Relaxed structures from a DFT study of CH3N(CH3)CH2C(CH3)O adsorbed on Al-terminated NiAl(100)

They can include metastable forms and reference structures, such as a clean host or a free molecule. Learned potentials proposed many of the starting structures, and made any amorphous part.

A slab (Al48C5H11NNi36O), relaxed in rev-vdW-DF2 with the first 48 atoms held:
102
Lattice="10.3862 0 0 -3.9947 9.5872 0 0 0 25" pbc="T T F"
Al 1.997 0.4 6
Al 5.992 1.198 6
Al -0.399 1.997 6
Al 3.595 2.796 6
Al 7.59 3.595 6
Al 1.198 4.394 6
Al 5.193 5.193 6
Al -1.198 5.992 6
Al 2.796 6.791 6
Al 6.791 7.59 6
Al 0.399 8.389 6
Al 4.394 9.188 6
Ni 0 0 7.44
Ni 3.995 0.799 7.44
Ni 7.989 1.598 7.44
Ni 1.598 2.397 7.44
Ni 5.593 3.196 7.44
Ni -0.799 3.995 7.44
Ni 3.196 4.794 7.44
Ni 7.19 5.593 7.44
Ni 0.799 6.392 7.44
Ni 4.794 7.19 7.44
Ni -1.598 7.989 7.44
Ni 2.397 8.788 7.44
Al 1.997 0.4 8.881
Al 5.992 1.198 8.881
Al -0.399 1.997 8.881
Al 3.595 2.796 8.881
Al 7.59 3.595 8.881
Al 1.198 4.394 8.881
Al 5.193 5.193 8.881
Al -1.198 5.992 8.881
Al 2.796 6.791 8.881
Al 6.791 7.59 8.881
Al 0.399 8.389 8.881
Al 4.394 9.188 8.881
Ni 0 0 10.321
Ni 3.995 0.799 10.321
Ni 7.989 1.598 10.321
Ni 1.598 2.397 10.321
Ni 5.593 3.196 10.321
Ni -0.799 3.995 10.321
Ni 3.196 4.794 10.321
Ni 7.19 5.593 10.321
Ni 0.799 6.392 10.321
Ni 4.794 7.19 10.321
Ni -1.598 7.989 10.321
Ni 2.397 8.788 10.321
Al -0.396 1.964 11.75
Al 4.386 9.188 11.745
Al 1.99 0.366 11.758
Al 5.985 1.196 11.773
Al 3.6 2.825 11.765
Al 7.589 3.616 11.751
Al 1.229 4.415 11.773
Al 5.192 5.198 11.776
Al -1.178 6.001 11.79
Al 2.782 6.799 11.785
Al 6.788 7.588 11.769
Al 0.38 8.367 11.798
Ni 3.961 0.826 13.16
Ni 7.98 1.634 13.182
Ni 1.598 2.358 13.155
Ni -0.731 3.939 13.163
Ni 4.787 7.188 13.226
Ni 5.595 3.237 13.267
Ni 3.236 4.852 13.334
Ni 7.173 5.637 13.27
Ni -1.699 7.959 13.344
Ni 2.34 8.773 13.337
Ni -3.962 9.534 13.302
Ni 0.877 6.39 13.376
Al 7.655 3.599 14.542
Al 4.38 9.252 14.467
Al 2.018 0.435 14.629
Al 5.953 1.242 14.596
Al -0.388 1.978 14.61
Al 3.569 2.782 14.608
Al 1.219 4.313 14.597
Al -1.167 5.921 14.578
Al 0.314 8.43 14.616
Al 5.227 5.168 14.7
Al 2.868 6.828 14.745
Al 6.719 7.574 14.774
O 6.161 7.204 16.431
C 5.529 5.912 16.601
N 3.116 6.903 16.867
H 7.432 4.931 17.001
H 4.417 8.58 16.986
H 2.643 8.978 16.975
H 1.575 5.475 17.219
H 1.047 7.182 17.277
C 3.416 8.287 17.337
H 3.793 4.98 17.411
C 4.214 5.998 17.378
C 6.442 5.046 17.471
C 1.856 6.487 17.544
H 6.026 4.038 17.637
H 4.402 6.319 18.426
H 3.431 8.298 18.441
H 6.604 5.531 18.454
H 2.004 6.496 18.637

A slab (Al48C5H11NNi36O), relaxed in rev-vdW-DF2 with the first 48 atoms held:
102
Lattice="10.3862 0 0 -3.9947 9.5872 0 0 0 25" pbc="T T F"
Al 1.997 0.4 6
Al 5.992 1.198 6
Al -0.399 1.997 6
Al 3.595 2.796 6
Al 7.59 3.595 6
Al 1.198 4.394 6
Al 5.193 5.193 6
Al -1.198 5.992 6
Al 2.796 6.791 6
Al 6.791 7.59 6
Al 0.399 8.389 6
Al 4.394 9.188 6
Ni 0 0 7.44
Ni 3.995 0.799 7.44
Ni 7.989 1.598 7.44
Ni 1.598 2.397 7.44
Ni 5.593 3.196 7.44
Ni -0.799 3.995 7.44
Ni 3.196 4.794 7.44
Ni 7.19 5.593 7.44
Ni 0.799 6.392 7.44
Ni 4.794 7.19 7.44
Ni -1.598 7.989 7.44
Ni 2.397 8.788 7.44
Al 1.997 0.4 8.881
Al 5.992 1.198 8.881
Al -0.399 1.997 8.881
Al 3.595 2.796 8.881
Al 7.59 3.595 8.881
Al 1.198 4.394 8.881
Al 5.193 5.193 8.881
Al -1.198 5.992 8.881
Al 2.796 6.791 8.881
Al 6.791 7.59 8.881
Al 0.399 8.389 8.881
Al 4.394 9.188 8.881
Ni 0 0 10.321
Ni 3.995 0.799 10.321
Ni 7.989 1.598 10.321
Ni 1.598 2.397 10.321
Ni 5.593 3.196 10.321
Ni -0.799 3.995 10.321
Ni 3.196 4.794 10.321
Ni 7.19 5.593 10.321
Ni 0.799 6.392 10.321
Ni 4.794 7.19 10.321
Ni -1.598 7.989 10.321
Ni 2.397 8.788 10.321
Al 3.602 2.762 11.743
Al 1.982 0.4 11.771
Al 5.994 1.17 11.755
Al -0.399 2.002 11.778
Al 7.602 3.624 11.771
Al 1.185 4.41 11.752
Al 5.226 5.211 11.766
Al -1.211 6.002 11.786
Al 2.814 6.793 11.778
Al 6.782 7.598 11.796
Al 0.384 8.388 11.762
Al 4.387 9.168 11.786
Ni 3.238 4.735 13.135
Ni 7.986 1.624 13.169
Ni 1.602 2.445 13.177
Ni 5.596 3.147 13.161
Ni 0.769 6.415 13.238
Ni 4.019 0.766 13.286
Ni -0.788 4.065 13.312
Ni -1.599 8.001 13.268
Ni 2.317 8.741 13.276
Ni 7.232 5.646 13.353
Ni 4.852 7.185 13.376
Ni 6.328 9.57 13.353
Al 1.976 0.474 14.539
Al 5.183 5.101 14.549
Al 6.024 1.221 14.611
Al -0.402 2.042 14.604
Al 3.602 2.777 14.615
Al 7.576 3.574 14.598
Al 1.266 4.412 14.581
Al 2.807 6.71 14.581
Al 4.286 9.218 14.593
Al 6.829 7.606 14.746
Al 0.4 8.396 14.708
Al -1.173 6.027 14.768
O 0.266 7.842 16.383
C -0.815 6.912 16.647
N 7.016 7.493 16.866
H -1.756 8.828 16.896
H 7.237 5.38 16.991
H -3.957 9.519 17.143
H 5.57 5.979 17.221
C -1.942 7.794 17.231
H 0.56 5.36 17.302
H 5.107 8.321 17.302
C 6.631 6.179 17.437
C 6.165 8.523 17.524
C -0.302 5.924 17.692
H -1.074 5.196 17.99
H -1.887 7.803 18.34
H 6.783 6.194 18.531
H 0.037 6.469 18.595
H 6.322 8.491 18.616

A slab (Al48C5H11NNi36O), relaxed in rev-vdW-DF2 with the first 48 atoms held:
102
Lattice="10.3862 0 0 -3.9947 9.5872 0 0 0 25" pbc="T T F"
Al 1.997 0.4 6
Al 5.992 1.198 6
Al -0.399 1.997 6
Al 3.595 2.796 6
Al 7.59 3.595 6
Al 1.198 4.394 6
Al 5.193 5.193 6
Al -1.198 5.992 6
Al 2.796 6.791 6
Al 6.791 7.59 6
Al 0.399 8.389 6
Al 4.394 9.188 6
Ni 0 0 7.44
Ni 3.995 0.799 7.44
Ni 7.989 1.598 7.44
Ni 1.598 2.397 7.44
Ni 5.593 3.196 7.44
Ni -0.799 3.995 7.44
Ni 3.196 4.794 7.44
Ni 7.19 5.593 7.44
Ni 0.799 6.392 7.44
Ni 4.794 7.19 7.44
Ni -1.598 7.989 7.44
Ni 2.397 8.788 7.44
Al 1.997 0.4 8.881
Al 5.992 1.198 8.881
Al -0.399 1.997 8.881
Al 3.595 2.796 8.881
Al 7.59 3.595 8.881
Al 1.198 4.394 8.881
Al 5.193 5.193 8.881
Al -1.198 5.992 8.881
Al 2.796 6.791 8.881
Al 6.791 7.59 8.881
Al 0.399 8.389 8.881
Al 4.394 9.188 8.881
Ni 0 0 10.321
Ni 3.995 0.799 10.321
Ni 7.989 1.598 10.321
Ni 1.598 2.397 10.321
Ni 5.593 3.196 10.321
Ni -0.799 3.995 10.321
Ni 3.196 4.794 10.321
Ni 7.19 5.593 10.321
Ni 0.799 6.392 10.321
Ni 4.794 7.19 10.321
Ni -1.598 7.989 10.321
Ni 2.397 8.788 10.321
Al 5.199 5.194 11.746
Al 1.967 0.361 11.771
Al 5.996 1.19 11.778
Al -0.405 1.963 11.764
Al 3.611 2.818 11.751
Al 7.601 3.575 11.766
Al 1.224 4.422 11.757
Al -1.173 6.017 11.787
Al 2.754 6.796 11.776
Al 6.804 7.594 11.763
Al 0.386 8.371 11.81
Al 4.384 9.222 11.766
Ni 3.944 0.817 13.136
Ni 1.613 2.395 13.147
Ni -0.744 3.987 13.119
Ni 4.743 7.233 13.084
Ni 7.207 5.579 13.213
Ni 7.974 1.579 13.318
Ni 5.631 3.219 13.271
Ni 3.242 4.832 13.272
Ni 0.824 6.411 13.392
Ni -1.663 7.943 13.391
Ni 2.417 8.762 13.364
Ni 6.364 9.511 13.381
Al 2.006 0.433 14.603
Al 5.898 1.216 14.575
Al -0.358 2.046 14.561
Al 3.581 2.791 14.579
Al 7.674 3.603 14.615
Al 1.214 4.347 14.59
Al 5.243 5.181 14.574
Al 6.629 7.447 14.625
Al -1.199 5.908 14.655
Al 2.882 6.772 14.713
Al 0.364 8.445 14.656
Al 4.384 9.227 14.706
O 5.442 6.363 16.028
C 4.035 6.629 16.486
H 3.688 4.496 16.845
N 4.513 9.143 16.866
H -0.011 0.576 16.985
H 6.501 8.379 17.074
H 6.707 0.655 17.153
H 8.204 1.634 17.2
C 3.649 5.457 17.383
C 3.937 7.856 17.379
C 5.91 9.252 17.377
C 7.753 0.676 17.493
H 2.862 8.021 17.554
H 2.616 5.571 17.751
H 4.332 5.388 18.251
H 4.405 7.67 18.369
H 5.887 9.289 18.48
H 7.781 0.571 18.592
